Computed values

At the HSE06 ΔSCF on r2SCAN+rVV10 geometries level, a surface Hf atom (bonded to 4 O and 2 F, and to Cl of the adsorbate; 0.9 Å below the adsorbate-free surface's top heavy atom) beside reacted SiMe3Cl (split into C3H9Si (on O) and Cl (on Hf)) on monoclinic HfO2 with a fluorinated (001) face carrying bridging fluorine at an areal density of 7.6 nm⁻² (coverage 0.95 per nm²) (remark: its lab check passed, but had no case like this; one of several forms of this termination; the surface is metastable, as it has a lower form; its calibration, in a metal, may not carry over; other products may be lower; less sure for a transition metal in a compound) shows a Hf 4f7/2 core ionization energy (relative to the vacuum level of the surface with no adsorbate, calibrated using one experimental peak) of 23.12 eV.